First-principles data

| compound | method | internal Mo-O bond length of the adsorbate [angstrom] | internal Mo-H bond length of the adsorbate [angstrom] |
|---|---|---|---|
| MoH(CO)₃/Mo(110) adsorption system | rev-vdW-DF2 | 2.19 | 1.94 |